At the GGA-PBEsol level, Al3B5N8 (Cm) shows a mean atomic volume of 7.5 Å^3/atom. According to PET-OMat-S (machine-learned potential), GeSi2C3 (P3m1) has a mean atomic volume of 11.0 Å^3/atom.